Relaxed structures from a DFT study of W substituting for Cu at the coincidence interface of Al-terminated θ-CuAl2(001) with two sheets of graphene

They can include metastable forms and reference structures, such as a clean host or a free molecule. Learned potentials proposed many of the starting structures, and made any amorphous part.

A periodic cell (Al64Cu31W), relaxed in r2SCAN+rVV10:
96
Lattice="11.9776 0 0 0 11.9776 0 0 0 9.5793" pbc="T T T"
Al 2.106 0.97 0.004
Al 11.006 2.109 0.002
Al 0.975 9.87 0.001
W 11.975 0 1.194
Cu 3.039 3.036 1.194
Cu 8.938 3.04 1.196
Cu 0.003 5.989 1.194
Cu 5.99 5.987 1.195
Cu 3.04 8.939 1.194
Cu 8.939 8.94 1.196
Cu 5.991 11.976 1.195
Al 3.984 0.98 2.42
Al 9.869 0.97 2.388
Al 6.945 2.035 2.404
Al 0.969 2.106 2.392
Al 5.05 3.957 2.4
Al 10.991 3.986 2.418
Al 2.039 5.033 2.405
Al 8.019 5.05 2.399
Al 3.962 6.929 2.399
Al 9.943 6.944 2.405
Al 0.987 7.995 2.418
Al 6.927 8.016 2.4
Al 5.035 9.939 2.403
Al 11.009 9.87 2.39
Al 2.106 11.002 2.388
Al 7.992 10.989 2.418
Cu 3.006 2.993 3.587
Cu 8.982 3.004 3.588
Cu -0.001 5.99 3.603
Cu 5.988 5.987 3.595
Cu 2.999 8.969 3.587
Cu 8.972 8.978 3.589
Cu 5.991 11.976 3.604
Cu 11.975 -0.001 3.655
Al 2.056 0.97 4.799
Al 8.048 0.955 4.777
Al 5.052 2.056 4.797
Al 11.005 2.057 4.805
Al 0.956 3.928 4.774
Al 6.945 3.953 4.784
Al 3.956 5.024 4.787
Al 9.923 5.048 4.8
Al 2.057 6.927 4.798
Al 8.023 6.946 4.787
Al 5.035 8.027 4.784
Al 11.023 8.046 4.778
Al 0.971 9.918 4.799
Al 6.924 9.918 4.798
Al 3.934 11.02 4.773
Al 9.924 11.001 4.803
Cu 5.992 -0.001 5.985
Cu 3.008 3.007 5.985
Cu 8.967 3.007 5.985
Cu 0.001 5.986 5.983
Cu 5.989 5.989 5.985
Cu 3.01 8.969 5.984
Cu 8.969 8.968 5.985
Cu 0.001 11.976 5.985
Al 3.934 0.957 7.194
Al 9.922 0.973 7.172
Al 0.969 2.058 7.167
Al 6.923 2.056 7.171
Al 11.02 3.929 7.189
Al 5.033 3.951 7.181
Al 8.024 5.029 7.184
Al 2.058 5.052 7.168
Al 3.953 6.947 7.185
Al 9.923 6.927 7.17
Al 0.959 8.046 7.188
Al 6.95 8.023 7.183
Al 5.054 9.923 7.17
Al 11.008 9.917 7.17
Al 2.058 11.005 7.166
Al 8.049 11.021 7.197
Cu 0.003 -0.001 8.315
Cu 5.987 0 8.366
Cu 2.997 3.006 8.38
Cu 8.971 2.999 8.382
Cu 0.002 5.988 8.364
Cu 5.989 5.989 8.374
Cu 3.01 8.983 8.38
Cu 8.985 8.971 8.382
Al 7.991 0.989 9.55
Al 0.985 3.983 9.548
Al 10.995 7.994 9.55
Al 5.038 2.037 9.566
Al 6.925 3.958 9.57
Al 3.962 5.049 9.569
Al 9.943 5.033 9.564
Al 2.037 6.947 9.563
Al 8.018 6.928 9.571
Al 5.053 8.018 9.572
Al 6.943 9.938 9.564
Al 3.986 10.992 9.553
Al 9.868 11.009 9.578

A periodic cell (Al60C80Cu29W), relaxed in r2SCAN+rVV10 with the first 58 atoms held:
170
Lattice="5.9905 5.9905 0 -11.981 5.9905 0 -0.4196 -0.4196 19.7198" pbc="T T T"
C -1.664 1.918 14.944
C -3.055 2.309 14.935
C 0.729 2.502 14.941
C -0.66 2.914 14.92
C -5.859 3.106 14.927
C -7.25 3.51 14.918
C -1.061 4.307 14.917
C -2.451 4.716 14.936
C -7.655 4.902 14.927
C -9.041 5.315 14.938
C -0.06 5.302 14.94
C -5.254 5.507 14.93
C 3.722 5.499 14.941
C 2.335 5.91 14.925
C -2.864 6.102 14.932
C -4.254 6.506 14.918
C -9.45 6.704 14.92
C -10.842 7.105 14.925
C 1.934 7.302 14.92
C -8.452 7.706 14.935
C 0.545 7.71 14.938
C -4.659 7.897 14.932
C -6.044 8.309 14.936
C -2.257 8.504 14.942
C -8.843 9.097 14.944
C -6.454 9.7 14.917
C -7.846 10.1 14.92
C -5.459 10.701 14.94
C -1.261 0.516 14.996
C 1.737 3.51 14.996
C -3.456 3.708 14.985
C -4.858 4.113 14.963
C 1.332 4.911 14.953
C -6.648 5.902 14.963
C -11.84 6.102 14.953
C -0.46 6.701 14.998
C -1.862 7.109 14.981
C -7.053 7.305 14.985
C -3.652 8.898 14.981
C -4.059 10.301 14.998
Cu -1.098 0.675 17.244
Cu 1.895 3.673 17.244
Cu -3.961 3.789 17.232
Cu -6.971 6.799 17.232
Cu -0.973 6.787 17.231
Cu -3.974 9.788 17.231
Al -3.086 1.701 18.49
Al -6.033 2.825 18.484
Al -0.11 2.755 18.494
Al -7.935 4.728 18.484
Al -1.942 4.727 18.487
Al 3.975 4.66 18.494
Al -10.982 5.792 18.486
Al -4.933 5.828 18.483
Al 1.022 5.769 18.486
Al -9.06 7.675 18.49
Al -3.03 7.73 18.478
Al -6.034 8.819 18.487
Al 1.452 2.106 1.107
Al -1.543 3.213 1.088
Al -5.615 5.138 1.08
Al 0.358 5.105 1.096
Al -8.62 6.219 1.102
Al -2.652 6.233 1.087
Al 3.335 6.193 1.108
Al -4.536 8.138 1.099
Al 1.478 8.12 1.078
Al -7.548 9.201 1.095
Al -1.531 9.245 1.105
Al -5.637 11.087 1.121
Cu -0.579 7.173 2.233
Cu -0.598 1.162 2.279
Cu -3.576 4.17 2.268
Cu 2.405 4.152 2.295
Cu -6.576 7.171 2.312
Cu -3.585 10.17 2.303
Al -5.616 3.236 3.446
Al -1.535 5.114 3.425
Al 1.472 6.185 3.442
Al -2.628 2.144 3.458
Al 0.386 3.193 3.479
Al -7.555 5.138 3.488
Al 4.441 5.11 3.491
Al -10.525 6.212 3.499
Al -4.547 6.194 3.462
Al -8.601 8.13 3.494
Al -2.638 8.12 3.458
Al -5.604 9.2 3.496
Cu -0.557 7.146 4.572
Cu -0.612 1.188 4.662
Cu 2.424 4.14 4.708
Cu -3.582 4.186 4.667
Cu -6.573 7.16 4.7
Cu -3.584 10.156 4.722
Al -4.517 2.133 5.754
Al -1.54 3.244 5.808
Al 0.362 5.105 5.773
Al -2.581 6.212 5.76
Al 3.347 6.192 5.811
Al -1.532 9.163 5.774
Al -5.634 11.145 5.824
Al 1.414 2.12 5.865
Al -5.585 5.108 5.894
Al -8.612 6.188 5.912
Al -4.527 8.113 5.893
Al -7.552 9.182 5.967
Cu -0.534 7.141 6.958
Cu -0.625 1.242 7.11
Cu -3.544 4.172 7.135
Cu 2.37 4.142 7.194
Cu -3.547 10.127 7.176
W -6.541 7.119 7.302
Al -2.721 2.05 8.049
Al 0.178 3.408 8.07
Al 4.429 5.207 8.133
Al 1.41 6.189 8.094
Al -5.461 2.977 8.189
Al -7.378 4.903 8.211
Al -1.647 5.34 8.208
Al -4.272 6.366 8.202
Al -8.843 7.891 8.177
Al -2.285 8.246 8.247
Al -5.647 9.307 8.23
Al -10.784 6.019 8.273
C -1.346 0.588 11.648
C -0.342 1.592 11.646
C 2.053 2.191 11.649
C -3.142 2.385 11.63
C -4.536 2.79 11.631
C -0.747 2.984 11.638
C -2.139 3.389 11.629
C 1.65 3.583 11.648
C 0.257 3.988 11.643
C -4.941 4.184 11.639
C 4.046 4.182 11.648
C 2.653 4.586 11.645
C -2.544 4.781 11.63
C -3.938 5.186 11.635
C -0.147 5.38 11.644
C -10.527 5.785 11.648
C -1.54 5.785 11.641
C 2.25 5.978 11.639
C 0.856 6.383 11.637
C -4.343 6.58 11.648
C 3.252 6.982 11.64
C -8.535 7.777 11.648
C 0.451 7.777 11.639
C -7.531 8.78 11.649
C -5.136 9.379 11.649
C 1.049 1.189 11.65
C -7.336 3.584 11.66
C -6.333 4.588 11.655
C 5.049 5.186 11.654
C -9.132 5.381 11.651
C -6.737 5.981 11.658
C -8.13 6.384 11.653
C -5.735 6.983 11.656
C -1.945 7.179 11.657
C -3.338 7.583 11.658
C -0.942 8.182 11.656
C -6.14 8.375 11.652
C -3.742 8.975 11.656
C -2.738 9.979 11.658
C -5.54 10.772 11.656
Cu -1.034 0.724 19.617
Cu 1.955 3.727 19.606
Cu -3.993 3.765 19.587
Cu -6.994 6.761 19.62
Cu -1.007 6.765 19.594
Cu -3.996 9.757 19.607

A periodic cell (Al60C80Cu29W), relaxed in r2SCAN+rVV10 with the first 58 atoms held:
170
Lattice="5.9905 5.9905 0 -11.981 5.9905 0 -0.4196 -0.4196 19.7198" pbc="T T T"
C -1.664 1.918 14.944
C -3.055 2.309 14.935
C 0.729 2.502 14.941
C -0.66 2.914 14.92
C -5.859 3.106 14.927
C -7.25 3.51 14.918
C -1.061 4.307 14.917
C -2.451 4.716 14.936
C -7.655 4.902 14.927
C -9.041 5.315 14.938
C -0.06 5.302 14.94
C -5.254 5.507 14.93
C 3.722 5.499 14.941
C 2.335 5.91 14.925
C -2.864 6.102 14.932
C -4.254 6.506 14.918
C -9.45 6.704 14.92
C -10.842 7.105 14.925
C 1.934 7.302 14.92
C -8.452 7.706 14.935
C 0.545 7.71 14.938
C -4.659 7.897 14.932
C -6.044 8.309 14.936
C -2.257 8.504 14.942
C -8.843 9.097 14.944
C -6.454 9.7 14.917
C -7.846 10.1 14.92
C -5.459 10.701 14.94
C -1.261 0.516 14.996
C 1.737 3.51 14.996
C -3.456 3.708 14.985
C -4.858 4.113 14.963
C 1.332 4.911 14.953
C -6.648 5.902 14.963
C -11.84 6.102 14.953
C -0.46 6.701 14.998
C -1.862 7.109 14.981
C -7.053 7.305 14.985
C -3.652 8.898 14.981
C -4.059 10.301 14.998
Cu -1.098 0.675 17.244
Cu 1.895 3.673 17.244
Cu -3.961 3.789 17.232
Cu -6.971 6.799 17.232
Cu -0.973 6.787 17.231
Cu -3.974 9.788 17.231
Al -3.086 1.701 18.49
Al -6.033 2.825 18.484
Al -0.11 2.755 18.494
Al -7.935 4.728 18.484
Al -1.942 4.727 18.487
Al 3.975 4.66 18.494
Al -10.982 5.792 18.486
Al -4.933 5.828 18.483
Al 1.022 5.769 18.486
Al -9.06 7.675 18.49
Al -3.03 7.73 18.478
Al -6.034 8.819 18.487
Al 1.438 2.094 1.104
Al -1.533 3.204 1.086
Al -5.644 5.133 1.089
Al 0.342 5.115 1.097
Al -8.617 6.225 1.101
Al -2.636 6.247 1.087
Al 3.342 6.201 1.106
Al -4.54 8.133 1.099
Al 1.461 8.107 1.079
Al -7.527 9.212 1.11
Al -1.538 9.215 1.095
Al -5.627 11.109 1.103
Cu -3.586 4.171 2.231
Cu -0.597 1.155 2.293
Cu 2.398 4.153 2.276
Cu -6.578 7.176 2.299
Cu -0.582 7.168 2.271
Cu -3.581 10.169 2.316
Al -2.612 2.11 3.439
Al -5.64 3.216 3.448
Al -1.532 5.125 3.427
Al 0.368 3.184 3.474
Al 4.448 5.115 3.488
Al -7.541 5.159 3.49
Al -10.546 6.194 3.491
Al -4.534 6.223 3.457
Al 1.434 6.203 3.454
Al -8.62 8.111 3.497
Al -2.612 8.134 3.464
Al -5.609 9.191 3.5
Cu -3.562 4.14 4.575
Cu -0.57 1.149 4.704
Cu 2.383 4.188 4.655
Cu -6.568 7.174 4.722
Cu -0.604 7.172 4.667
Cu -3.572 10.164 4.704
Al -4.542 2.106 5.757
Al -1.524 3.217 5.768
Al -5.577 5.124 5.774
Al 0.332 5.126 5.804
Al -2.632 6.166 5.763
Al 3.369 6.217 5.806
Al -7.565 9.217 5.82
Al 1.452 2.164 5.854
Al -8.589 6.216 5.913
Al -4.526 8.119 5.899
Al -1.521 9.177 5.901
Al -5.601 11.136 5.966
Cu -3.555 4.115 6.962
Cu 2.335 4.197 7.099
Cu -0.589 7.131 7.132
Cu -0.569 1.212 7.188
Cu -6.537 7.141 7.181
W -3.533 10.142 7.303
Al -2.632 2.145 8.073
Al 0.163 3.403 8.065
Al 4.337 5.16 8.139
Al 1.516 6.28 8.055
Al -5.387 3.058 8.184
Al -7.302 4.982 8.214
Al -1.757 5.242 8.214
Al -4.649 5.877 8.243
Al -10.308 6.449 8.176
Al -2.776 7.871 8.199
Al -5.729 9.263 8.224
Al -8.42 8.386 8.275
C -1.341 0.651 11.649
C -2.733 1.055 11.643
C 1.055 1.251 11.647
C -0.338 1.654 11.645
C -3.137 2.447 11.64
C -4.531 2.853 11.639
C -0.741 3.047 11.641
C -2.134 3.451 11.639
C 1.655 3.646 11.649
C 0.262 4.05 11.64
C 2.658 4.649 11.648
C -2.539 4.844 11.637
C -3.933 5.249 11.65
C -0.142 5.443 11.633
C -10.521 5.848 11.647
C -1.535 5.848 11.63
C 2.254 6.042 11.638
C 0.861 6.446 11.629
C -1.941 7.242 11.639
C 0.456 7.84 11.631
C -0.937 8.245 11.639
C 2.058 2.254 11.653
C -7.333 3.647 11.653
C -8.725 4.051 11.658
C -4.936 4.246 11.655
C 4.05 4.245 11.655
C -6.329 4.649 11.658
C 5.054 5.249 11.651
C -9.129 5.443 11.653
C -6.733 6.042 11.655
C -8.126 6.446 11.651
C -4.337 6.642 11.653
C -5.729 7.046 11.654
C -3.334 7.647 11.653
C -8.53 7.84 11.651
C -6.133 8.439 11.652
C -7.526 8.844 11.655
C -3.737 9.039 11.659
C -5.129 9.443 11.653
C -5.534 10.835 11.652
Cu -1.039 0.727 19.605
Cu 1.957 3.724 19.616
Cu -3.998 3.77 19.591
Cu -6.995 6.763 19.603
Cu -1.002 6.76 19.591
Cu -3.995 9.756 19.625

A periodic cell (Al60C80Cu29W), relaxed in r2SCAN+rVV10 with the first 58 atoms held:
170
Lattice="5.9905 5.9905 0 -11.981 5.9905 0 -0.4196 -0.4196 19.7198" pbc="T T T"
C -1.664 1.918 14.944
C -3.055 2.309 14.935
C 0.729 2.502 14.941
C -0.66 2.914 14.92
C -5.859 3.106 14.927
C -7.25 3.51 14.918
C -1.061 4.307 14.917
C -2.451 4.716 14.936
C -7.655 4.902 14.927
C -9.041 5.315 14.938
C -0.06 5.302 14.94
C -5.254 5.507 14.93
C 3.722 5.499 14.941
C 2.335 5.91 14.925
C -2.864 6.102 14.932
C -4.254 6.506 14.918
C -9.45 6.704 14.92
C -10.842 7.105 14.925
C 1.934 7.302 14.92
C -8.452 7.706 14.935
C 0.545 7.71 14.938
C -4.659 7.897 14.932
C -6.044 8.309 14.936
C -2.257 8.504 14.942
C -8.843 9.097 14.944
C -6.454 9.7 14.917
C -7.846 10.1 14.92
C -5.459 10.701 14.94
C -1.261 0.516 14.996
C 1.737 3.51 14.996
C -3.456 3.708 14.985
C -4.858 4.113 14.963
C 1.332 4.911 14.953
C -6.648 5.902 14.963
C -11.84 6.102 14.953
C -0.46 6.701 14.998
C -1.862 7.109 14.981
C -7.053 7.305 14.985
C -3.652 8.898 14.981
C -4.059 10.301 14.998
Cu -1.098 0.675 17.244
Cu 1.895 3.673 17.244
Cu -3.961 3.789 17.232
Cu -6.971 6.799 17.232
Cu -0.973 6.787 17.231
Cu -3.974 9.788 17.231
Al -3.086 1.701 18.49
Al -6.033 2.825 18.484
Al -0.11 2.755 18.494
Al -7.935 4.728 18.484
Al -1.942 4.727 18.487
Al 3.975 4.66 18.494
Al -10.982 5.792 18.486
Al -4.933 5.828 18.483
Al 1.022 5.769 18.486
Al -9.06 7.675 18.49
Al -3.03 7.73 18.478
Al -6.034 8.819 18.487
Al 1.422 2.124 1.113
Al -1.558 3.21 1.096
Al -5.622 5.127 1.075
Al 0.338 5.108 1.118
Al -8.649 6.234 1.087
Al -2.639 6.224 1.094
Al 3.328 6.199 1.109
Al -4.52 8.128 1.084
Al 1.467 8.126 1.098
Al -7.55 9.234 1.1
Al -1.539 9.232 1.097
Al -5.637 11.114 1.1
Cu -6.584 7.18 2.234
Cu -0.616 1.173 2.325
Cu -3.586 4.18 2.281
Cu 2.38 4.169 2.311
Cu -0.594 7.175 2.266
Cu -3.592 10.174 2.275
Al -7.549 5.133 3.435
Al -4.538 6.202 3.437
Al -5.636 9.235 3.447
Al -2.632 2.154 3.489
Al -5.619 3.222 3.458
Al 0.36 3.209 3.505
Al -1.556 5.13 3.478
Al 4.397 5.139 3.504
Al -10.562 6.205 3.476
Al 1.44 6.217 3.494
Al -8.647 8.126 3.468
Al -2.643 8.15 3.452
Cu -6.569 7.162 4.583
Cu -0.631 7.203 4.641
Cu -0.611 1.178 4.714
Cu -3.585 4.161 4.689
Cu 2.377 4.174 4.733
Cu -3.609 10.19 4.675
Al -4.593 2.136 5.832
Al -5.65 5.121 5.773
Al 0.328 5.176 5.821
Al -8.604 6.235 5.769
Al -2.664 6.214 5.789
Al -4.542 8.138 5.76
Al -7.546 9.183 5.784
Al -1.562 9.256 5.81
Al 1.425 2.142 5.919
Al 3.341 6.201 5.924
Al -5.613 11.123 5.922
Al -1.587 3.213 5.958
Cu -6.552 7.155 6.977
Cu -0.651 7.248 7.076
Cu -3.57 10.178 7.14
Cu -3.642 4.168 7.162
Cu 2.397 4.162 7.192
W -0.601 1.161 7.323
Al -2.734 8.063 8.044
Al -5.783 3.373 8.072
Al -4.587 6.212 8.08
Al -2.903 1.948 8.182
Al 0.258 3.375 8.232
Al 4.553 4.929 8.229
Al -7.625 5.299 8.178
Al -1.638 5.28 8.154
Al -10.302 6.377 8.206
Al -8.328 8.253 8.245
Al -5.513 9.015 8.174
Al 1.147 6.061 8.272
C -1.239 0.563 11.649
C -2.631 0.965 11.644
C 1.155 1.162 11.645
C -0.237 1.565 11.647
C 2.159 2.164 11.65
C -3.036 2.358 11.632
C -4.431 2.763 11.636
C -0.641 2.957 11.643
C -2.033 3.362 11.634
C 1.756 3.557 11.649
C -8.622 3.961 11.647
C 0.362 3.961 11.646
C -4.835 4.156 11.645
C 4.152 4.156 11.647
C 2.759 4.561 11.647
C -2.438 4.755 11.634
C -3.831 5.159 11.641
C 5.156 5.16 11.644
C -9.026 5.354 11.643
C -0.042 5.354 11.649
C -10.42 5.759 11.636
C -1.434 5.759 11.642
C 2.357 5.953 11.644
C 0.962 6.358 11.641
C -4.234 6.552 11.646
C -5.627 6.956 11.649
C -1.839 7.152 11.647
C -3.231 7.556 11.649
C 0.557 7.751 11.642
C -0.835 8.156 11.647
C -6.032 8.349 11.646
C -3.635 8.948 11.645
C -5.028 9.353 11.637
C -5.433 10.746 11.638
C -7.23 3.557 11.653
C -6.227 4.56 11.656
C -6.63 5.952 11.656
C -8.023 6.357 11.653
C -8.428 7.75 11.653
C -7.424 8.753 11.652
Cu -1.043 0.732 19.636
Cu 1.948 3.731 19.618
Cu -3.997 3.767 19.592
Cu -6.999 6.768 19.591
Cu -1.001 6.762 19.606
Cu -3.997 9.755 19.593

A slab (Al60C80Cu29W), relaxed in r2SCAN+rVV10 with the first 58 atoms held:
170
Lattice="5.9905 5.9905 0 -11.981 5.9905 0 0 0 29.23" pbc="T T F"
C -1.664 1.918 9.841
C -3.055 2.309 9.832
C 0.729 2.502 9.838
C -0.66 2.914 9.816
C -5.859 3.106 9.823
C -1.061 4.307 9.814
C -2.451 4.716 9.832
C -7.655 4.902 9.823
C 1.332 4.911 9.85
C -9.041 5.315 9.835
C -0.06 5.302 9.836
C -5.254 5.507 9.826
C 3.722 5.499 9.838
C 2.335 5.91 9.822
C -11.84 6.102 9.85
C -2.864 6.102 9.829
C -4.254 6.506 9.815
C -9.45 6.704 9.817
C -10.842 7.105 9.822
C 1.934 7.302 9.817
C -8.452 7.706 9.832
C 0.545 7.71 9.835
C -4.659 7.897 9.829
C -6.044 8.309 9.832
C -2.257 8.504 9.838
C -8.843 9.097 9.841
C -1.26 9.5 9.814
C -6.454 9.7 9.814
C -7.846 10.1 9.816
C -5.459 10.701 9.836
C 1.737 3.51 9.893
C -3.456 3.708 9.882
C -4.858 4.113 9.86
C -6.648 5.902 9.86
C 4.729 6.506 9.893
C -0.46 6.701 9.895
C -1.862 7.109 9.878
C -7.053 7.305 9.882
C -3.652 8.898 9.878
C -4.059 10.301 9.895
Cu -1.098 0.675 12.141
Cu 1.895 3.673 12.141
Cu -3.961 3.789 12.129
Cu -6.971 6.799 12.129
Cu -0.973 6.787 12.128
Cu -3.974 9.788 12.128
Al -3.086 1.701 13.387
Al -0.11 2.755 13.391
Al -7.935 4.728 13.38
Al -1.942 4.727 13.384
Al 3.975 4.66 13.391
Al -10.982 5.792 13.383
Al -4.933 5.828 13.38
Al 1.022 5.769 13.383
Al -9.06 7.675 13.387
Al -3.03 7.73 13.375
Al -6.034 8.819 13.384
Al -0.043 8.815 13.38
C 1.087 1.127 6.484
C -0.306 1.531 6.485
C 2.09 2.13 6.485
C -3.106 2.325 6.484
C -4.499 2.729 6.485
C -0.71 2.924 6.484
C -2.103 3.328 6.484
C 1.686 3.523 6.486
C 0.293 3.927 6.485
C -4.903 4.122 6.485
C 4.082 4.122 6.484
C -6.297 4.526 6.485
C 2.689 4.526 6.485
C -2.507 4.721 6.485
C -3.9 5.125 6.485
C 5.085 5.125 6.485
C -9.097 5.321 6.485
C -0.111 5.321 6.485
C -10.49 5.724 6.484
C -1.504 5.724 6.485
C -6.7 5.92 6.485
C 2.285 5.92 6.484
C -8.094 6.323 6.485
C 0.892 6.323 6.484
C -4.304 6.519 6.484
C 4.681 6.519 6.486
C -5.697 6.922 6.485
C 3.288 6.922 6.485
C -1.908 7.118 6.486
C -3.301 7.521 6.486
C -8.498 7.717 6.484
C 0.488 7.717 6.485
C -0.905 8.12 6.485
C -6.101 8.316 6.485
C -7.495 8.719 6.484
C -3.705 8.915 6.486
C -5.098 9.319 6.485
C -1.309 9.514 6.484
C -2.702 9.918 6.485
C -5.502 10.712 6.485
Cu -1.041 0.731 14.531
Cu 1.951 3.73 14.518
Cu -3.997 3.764 14.488
Cu -7 6.767 14.495
Cu -1.001 6.76 14.502
Cu -3.997 9.755 14.492
Al 1.007 1.701 15.724
Al -1.974 2.785 15.708
Al -6.041 4.71 15.686
Al -0.076 4.682 15.728
Al -9.066 5.81 15.703
Al -3.062 5.802 15.701
Al 2.914 5.774 15.723
Al -4.942 7.709 15.698
Al 1.053 7.702 15.705
Al -7.967 8.81 15.717
Al -1.959 8.809 15.706
Al -6.054 10.694 15.715
Cu -1.03 0.748 16.942
Cu 1.967 3.742 16.934
Cu -4.003 3.755 16.897
Cu -1.01 6.748 16.877
Cu -7.003 6.757 16.867
Cu -4.011 9.751 16.899
Al -3.041 1.726 18.106
Al -0.05 2.778 18.129
Al -7.971 4.714 18.065
Al -1.968 4.697 18.087
Al 3.986 4.714 18.127
Al -10.98 5.779 18.104
Al -4.958 5.773 18.064
Al 1.028 5.786 18.11
Al -9.058 7.703 18.103
Al -3.061 7.726 18.069
Al -6.051 8.807 18.08
Al -0.044 8.787 18.07
Cu -6.982 6.734 19.226
Cu -1.043 6.769 19.241
Cu -1.022 0.751 19.338
Cu -3.996 3.73 19.304
Cu -4.025 9.767 19.304
Cu 1.97 3.749 19.36
Al -6.06 4.682 20.421
Al -9.018 5.812 20.421
Al -3.072 5.784 20.404
Al -4.952 7.711 20.397
Al 0.992 7.686 20.433
Al -7.968 8.745 20.448
Al -1.968 8.821 20.435
Al 1.014 1.719 20.548
Al -0.069 4.751 20.458
Al 2.932 5.778 20.55
Al -1.987 2.79 20.576
Al -6.039 10.697 20.57
Cu -6.964 6.711 21.629
Cu -1.062 6.798 21.653
Cu -4.044 3.737 21.767
Cu 1.974 3.746 21.82
Cu -3.983 9.756 21.767
W -1.018 0.748 21.956
Al -4.953 5.804 22.681
Al -3.109 7.664 22.669
Al -0.117 8.814 22.731
Al -7.955 4.756 22.759
Al -2.062 4.868 22.779
Al -10.692 5.985 22.814
Al 2.665 7.504 22.807
Al -5.959 8.625 22.777
Al -0.159 2.951 22.871
Al 4.102 4.542 22.874
Al 0.698 5.633 22.931
Al -8.718 7.853 22.927
